## (111) facet of MgO, hydroxylated to 13.1 bridging OH per nm², surface O atom (bonded to 3 Mg, and to Mg of the adsorbate; level with the adsorbate-free surface's top heavy atom) beside the adsorbed product of the step O-Mg(C5H5)* + O3 → O-Mg(C5H5O3)* (earlier: MgCp2 binds at O-H and loses Cp as CpH), surface concentration Γ = 1.09 nm⁻²
HSE06 ΔSCF on r2SCAN+rVV10 geometries results
remark: its lab check passed, but had no case like this; the product may have lower forms
O 1s binding energy (referenced to the vacuum level of the adsorbate-free surface, calibrated to one measured line): 531.27 eV
O 1s relative binding energy (substrate line set to zero): -0.82 eV

## a-InGaZnO4 (cooling rate 3 K/ps), O atom (bonded to 3 In and 1 Zn; 3.77 Å from the defect) at an O vacancy with one H 4.4 Å away (charge +1; as H on metal; the missing O was bonded to 2 Ga and 1 Zn; the metals nearest to the vacant site are Ga at 1.8 Å, Ga at 2.0 Å, Zn at 2.7 Å, Zn at 2.9 Å and Zn at 3.2 Å)
LAK on r2SCAN geometries results
remark: such values missed their lab check; a learned potential made the glass; the sign means little, as η is near 1
¹⁷O NMR quadrupolar coupling parameter C_Q: 2.10 MHz

## barium-doped Hf0.75Zr0.25O2, antipolar orthorhombic phase (Pbca), 3.12% of cation sites doped, 1.56% of oxygen sites vacant as compensation, zero stress, one Hf23Zr8BaO63 special quasirandom structure (SQS)
HSE06 on r2SCAN+rVV10 geometries results
remark: not checked against measurements
energy above the polar orthorhombic phase (Pca2_1): -14.9 meV per formula unit

## Mg diffusion along the Σ19 (331)[1-10] symmetric tilt grain boundary in fcc Al
DFT-r2SCAN results
remark: this method missed its lab check
ΔE_sub of Mg relative to the most stable Mg state there: 0.00 eV
relative energy of the substitutional Mg–vacancy pair on Al sites, referenced to the most stable Mg state there: 0.22 eV
relative energy of the Mg interstitial or interstitialcy, referenced to the most stable Mg state there: 0.39 eV

## amorphous In-Ga-Zn oxide (In:Ga:Zn = 2:1:1), O atom (bonded to 3 In at 2.08 to 2.16 Å), defect-free, quenched sample 8
HSE06 on r2SCAN geometries results
remark: such values missed their lab check; a learned potential made the glass
¹⁷O NMR quadrupolar coupling parameter C_Q: -3.18 MHz

## HZO (HfZrO4) (Pc), nearest-neighbor Mg_Hf–H_i pair, polar orthorhombic phase, Hf and Zr in alternate (001) planes, charge 0, spin 1/2, about C1 symmetry, nucleus: O with 2 Hf at 2.02 to 2.22 Å and 1 Zr at 2.17 Å, 2.59 Å from the atom with the most spin
DD-PBE0 on HSE06 geometries results
remark: this charge is never the stable one
Fermi contact hyperfine coupling a_iso of ¹⁷O: -13.5 MHz
uniaxial hyperfine constant b of the oxygen-17 nucleus (A∥ = a + 2b): -13.6 MHz
electric quadrupole interaction constant eQV_zz/h of O-17: 1.84 MHz
atomic spin population (Voronoi partitioning): 0.078 electrons

## step in which adsorbed cyclo[CH(SiH2)CHCHCHCH] gives up H to the Mo/Si-terminated MoSi2(110) surface of tetragonal MoSi2, leaving cyclo[CH(SiH)CHCHCHCH]*
rev-vdW-DF2 results
remark: not checked against measurements
reaction energy for separately adsorbed reactants and products: 0.14 eV

## N2 adsorbed on Rh(211) with a precoverage of 9.4 NH nm⁻², surface cell area 1.07 nm²
optB88-vdW//rev-vdW-DF2 results
remark: the same calculation in rev-vdW-DF2 missed its lab check on clean surfaces
adsorption energy, with more negative values meaning stronger binding: -0.31 eV
E_ads − E_ads(clean surface), positive if weaker: 0.50 eV

## zircon-type hafnium orthosilicate, La_Hf defect, N↑ − N↓ equivalent to 2 μB at q = +1 and 1 μB at q = 0
HISS results
remark: this method missed its lab check
transition level ε(0/+1) measured from the VBM: 0.76 eV
transition level ε(0/+1) measured down from the CBM: 7.44 eV

## clean (111) surface of palladium, Ti atom (in Cl3Ti; bonded to 3 Cl, and to 3 Pd of the surface) of the adsorbed product of the step TiCl4 → TiCl3* + Cl*, surface concentration Γ = 0.95 nm⁻²
RPBE ΔSCF on r2SCAN+rVV10 geometries results
remark: not checked against measurements; the product may have lower forms; less sure for a transition metal in a compound
XPS chemical shift of Ti 2p3/2 vs. Ti bonded to 4 Cl in TiCl4(g) (adsorbate-free surface work function added): -4.34 eV

## single Ag adatom at a type-A step edge (square microfacet) of Ir(111)
transition-state theory on PBEsol with r2SCAN+rVV10's prefactor results
remark: the same calculation in r2SCAN+rVV10 missed its lab check on barriers; only a scale, as the barrier is under 3 kT
jump rate per path over the step edge to the lower terrace at 400 °C: 6.6e+10 s⁻¹

## amorphous GaZnO_x (Ga/Zn = 1/1), Ga atom (with a share of the trapped electrons; neighbours O at 1.89, 1.93 and 1.98 Å; nearest metal Ga at 2.54 Å; 1.55 Å from the defect) at an O vacancy (charge 0; the missing O was bonded to 2 Ga and 1 Zn; nearest metals Ga at 1.5 Å, Ga at 1.7 Å, Zn at 2.5 Å, Ga at 3.5 Å and Ga at 3.8 Å)
DFT-r2SCAN results
remark: a learned potential made the glass
change in s-orbital occupation in the atomic sphere relative to the same atom in the defect-free structure: 0.12

## Ni2Si (Pnma), Br trapped at a vacancy of Si, Br next to 10 Ni
DFT-r2SCAN results
lowest of the three local vibrational mode energies of Br (host atoms fixed): 17 meV
second-lowest of the three local vibrational mode energies of Br (host atoms fixed): 20 meV
highest Br vibrational frequency ħω in the rigid-lattice approximation: 20 meV

## hafnia (HfO2) (Pca2_1), N_O defect, charge +3, at a 3-fold site of O, C1 symmetry, local vibrational mode: the highest of 2, mainly a stretch of O-N
HSE06 at r2SCAN's lattice results
remark: its lab check passed, but had no case like this
harmonic vibrational wavenumber: 995 cm^-1

## amorphous GaZnO_x (Ga/Zn = 2/1), O atom (bonded to 2 Ga and 1 Zn at 1.84 to 2.07 Å), pristine structure from quench run 8
DFT-r2SCAN results
remark: such values missed their lab check; a learned potential made the glass; the sign means little, as η is near 1
¹⁷O NMR quadrupolar coupling parameter C_Q: -4.91 MHz
EFG asymmetry parameter η: 0.91

## amorphous Ga2O3, O atom (bonded to 3 Ga; 3.42 Å from the defect) at an O vacancy (charge +2; the missing O was bonded to 3 Ga; nearest metals Ga at 2.3 Å, Ga at 2.3 Å, Ga at 2.5 Å, Ga at 3.1 Å and Ga at 3.1 Å)
LAK on r2SCAN geometries results
remark: such values missed their lab check; a learned potential made the glass
¹⁷O NMR quadrupolar coupling parameter C_Q: 5.61 MHz

## unpassivated silicon (100) in the p(2×2) tilted-dimer structure, C atom (in C12H29N3Ta; bonded to 3 H and C; 4.4 Å above the adsorbate-free surface's top heavy atom; one of 5 alike) of reacted Ta(NtBu)(NEt2)3 (split into C12H29N3Ta (on Si) and C4H10N (on Si)), surface concentration Γ = 0.42 nm⁻²
HSE06 ΔSCF on r2SCAN+rVV10 geometries results
remark: its lab check passed, but had no case like this; other products may be lower
C 1s binding energy (referenced to the vacuum level of the adsorbate-free surface, calibrated to one measured line): 290.68 eV

## amorphous InZnO_x (In/Zn = 2/1), O atom (bonded to 2 In and 1 Zn; 3.16 Å from the defect) at an O vacancy holding one H (charge +1; as H on metal; the missing O was bonded to 2 In and 2 Zn; nearest metals Zn at 1.8 Å, Zn at 2.0 Å, In at 2.1 Å, In at 3.0 Å and In at 3.7 Å)
DFT-r2SCAN results
remark: not checked against measurements; a learned potential made the glass; includes a lasting rearrangement of the glass; without the cell's charged background, about 0.2 eV higher per unit of positive charge; with the core hole its sign may differ
initial-state O 1s core-level shift (CLS) from the mean O binding energy in the defect-free film: -0.01 eV
O 1s binding energy shift without final-state effects, relative to the same atom in the absence of the defect: 0.22 eV

## third transition state in the aqueous oxidation of the Si-Si bond of SiF3-SiH3 (a cluster model of silicon) by HO2⁻, 3 further explicit waters, etchant at 1 mol/L, multistep oxidation; at this point: Si-O breaks
ωB97M-V/SMD//B3LYP-D4 results
Wiberg bond index of the Si–Si bond to the leaving group: 0.84
intrinsic atomic orbital (IAO) charge on the Si center: 1.64 e
IAO-derived partial atomic charge on the Si being displaced: 0.28 e

## w-aluminum nitride, Hf_Al defect, N↑ − N↓ equivalent to 1 μB at q = 0 and 2 μB at q = -1
HISS results
remark: the spin is unsure
generalized coordinate change ΔQ, charge states 0/-1: 2.38 amu^½ Å
maximum atomic displacement between charge states 0 and -1: 0.15 Å

## gaseous AsHCl2, name: dichloroarsine
binary-encounter-Bethe (BEB) theory on G0W0 levels//ωB97X-D3(BJ) results
remark: not checked against measurements
total electron impact ionisation cross-section at 12 eV: 0.248 Å²
total electron impact ionisation cross-section at 15 eV: 1.78 Å²
total electron impact ionisation cross-section at 20 eV: 4.62 Å²
total electron impact ionisation cross-section at 30 eV: 8.28 Å²
total electron impact ionisation cross-section at 50 eV: 10.9 Å²
total electron impact ionisation cross-section at 70 eV: 11.1 Å²

## Al4Sb3As (P-43m), S on Sb's site, an ordered alloy
DD-RSH-CAM results
remark: a charge may not be stable; a further charge may be stable; this method missed its lab check
highest stable defect charge state: 1 e
lowest charge state that is stable: -1 e

## tetragonal P4mm BaTiO3 (001) grown on a SrO-terminated SrRuO3(001) bottom electrode and capped with a Pd(001) top electrode, in short circuit, 17 cation planes thick, ending in TiO2, cubic perovskite SrRuO3 and fcc Pd strained to fit the film, abrupt single-domain model, polarized away from the top interface, reached by spontaneous reversal from the opposite polarity, planes counted from the interface that the polarization points away from
r2SCAN+rVV10 results
remark: not checked against measurements
out-of-plane polar cation–anion displacement in cation layer 7: 0.13 Å
out-of-plane polar cation–anion displacement in cation layer 8: 0.11 Å
out-of-plane polar cation–anion displacement in cation layer 9: 0.13 Å
out-of-plane polar cation–anion displacement in cation layer 10: 0.11 Å
out-of-plane polar cation–anion displacement in cation layer 11: 0.13 Å
out-of-plane polar cation–anion displacement in cation layer 12: 0.11 Å

## gaseous Ga(tBu)2, name: bis(tert-butyl)gallium
binary-encounter-Bethe (BEB) theory on Hartree-Fock orbitals with an ωB97M-V threshold results
remark: this method missed its lab check
peak value of the total electron ionisation cross-section Q_ion: 24.9 Å²

## solid Zr(C5H5)2(CH6B)Cl (CH6B has SMILES [BH3-]C), molecular crystal, space group P21/c, 8 formula units per primitive cell
rev-vdW-DF2 results
average Zr–Cl bond length: 2.503 Å
average Zr–C bond length: 2.513 Å
average Zr–B bond length: 2.567 Å
shortest nonbonded C...C distance between molecules: 3.06 Å
shortest nonbonded H...H distance between molecules: 1.99 Å
minimum intermolecular B–H distance: 2.73 Å

## α-cristobalite SiO2(101) with a single-silanol surface concentration of 4.9 × 10¹⁴ cm⁻², reaction Y-O-H* + SiCl4 → Y-O-SiCl3* + HCl (next cycle's ligand exchange; following O-H* + YCp3 → O-Y(C5H5)2* + CpH and then O-Y(C5H5)2* + H2O → O-Y(C5H5)(OH)* + CpH and then O-Y(C5H5)(OH)* + H2O → O-Y(OH)2* + CpH; the grafted Y is bonded to three O and one OH of the surface), 1.63 nm² supercell
transition-state theory on r2SCAN+rVV10 results
remark: this method missed its lab check on barriers; a barrierless path may exist; a higher saddle may lie on the way; a surface group had already gained or lost an atom, unlike in the equation; the starting fragment isn't quite the equation's
base-10 logarithm of the forward reaction rate (s⁻¹ per vacant site) for the gaseous reactant at 1 Torr and 300 °C: 3.9
base-10 logarithm of the forward reaction rate (s⁻¹ per vacant site) for the gaseous reactant at 1 Torr and 400 °C: 3.4
log10 of the rate constant (s⁻¹) for reaction from the adsorbed state at 100 °C: 4.8
log10 of the rate constant (s⁻¹) for reaction from the adsorbed state at 200 °C: 6.6
log10 of the rate constant (s⁻¹) for reaction from the adsorbed state at 300 °C: 7.7
log10 of the rate constant (s⁻¹) for reaction from the adsorbed state at 400 °C: 8.6

## amorphous In-Ga oxide (In:Ga = 2:1), O atom (bonded to 3 In and 1 Ga; 2.73 Å from the defect) at an O vacancy (charge 0; the missing O was bonded to 3 In; nearest metals In at 1.7 Å, In at 2.0 Å, In at 2.2 Å, In at 3.2 Å and In at 3.3 Å)
LAK on r2SCAN geometries results
remark: such values missed their lab check; a learned potential made the glass
¹⁷O NMR quadrupolar coupling parameter C_Q: 2.13 MHz

## I-covered Au(100) at a coverage of 3.0 I atoms/nm², starting from the clean surface, 1.34 nm² surface cell
rev-vdW-DF2//r2SCAN+rVV10 results
remark: r2SCAN+rVV10 missed its lab check on level shifts
work function (WF): 5.20 eV
modification-induced work function change, ΔΦ: -0.11 eV

## amorphous In-Ga-Zn-O (In:Ga:Zn = 2:1:2), Zn atom (neighbours O at 1.90, 1.92 and 1.95 Å; nearest metal Ga at 2.88 Å; 1.6 Å from the defect) at an O vacancy with one H 3.8 Å away (charge 0; as H on metal; the missing O was bonded to 2 In and 1 Zn; the metals nearest to the vacant site are Zn at 1.6 Å, Ga at 1.8 Å, Zn at 2.2 Å, Zn at 3.1 Å and In at 3.1 Å)
LAK on r2SCAN geometries results
remark: a learned potential made the glass; this form is never the stable one in HSE06
s-projected atomic spin population (PAW sphere): 0.021 electrons
p-orbital spin population in the atom's PAW sphere: 0.039 electrons
d-projected spin population within the atomic PAW sphere: 0.018 electrons

## amorphous InGaO_x (In/Ga = 1/2), In atom (neighbours O at 2.07, 2.08, 2.09, 2.10 and 2.59 Å; nearest metal Ga at 3.14 Å; 2.73 Å from the defect) at interstitial H (charge +1; as a hydroxyl; nearest metals Ga at 2.3 Å, Ga at 2.7 Å, In at 2.7 Å, Ga at 2.8 Å and Ga at 2.9 Å)
HSE06 on r2SCAN geometries results
remark: such values missed their lab check, which had only other elements; a learned potential made the glass; includes a lasting rearrangement of the glass; the sign means little, as η is near 1
C_Q(¹¹⁵In): -214 MHz
EFG asymmetry parameter η: 0.94

## gas-phase ligand-exchange reaction SiF4 + BCl3 → SiClF3 + BCl2F
ωB97M-V//ωB97X-D3(BJ) results
Eckart tunneling coefficient of the highest-lying transition state at 100 °C: 1
Eckart tunneling coefficient of the highest-lying transition state at 200 °C: 1
Eckart tunneling coefficient of the highest-lying transition state at 300 °C: 1
Eckart tunneling coefficient of the highest-lying transition state at 400 °C: 1

## a-Ta2O5, reaction Ta-O + HCl → Ta-Cl + H-O of one molecule with one Ta-O bond, attack on the Ta of an TaO5 unit at one 2.01 Å bond chosen for a low saddle point, leaving O shared by 3 Ta at 100° and 141° to that bond
r2SCAN+rVV10 results
remark: barely checked against measurements; a learned potential made the glass; probably about 0.2 eV too low, to judge by coupled cluster on molecules; the search is unsure in glasses with a metal; the attacked bond doesn't fully break
energy of the transition state with respect to the separated reactants (free molecule and glass): 0.29 eV
reaction barrier measured from the molecule's most stable state beside the bond: 0.28 eV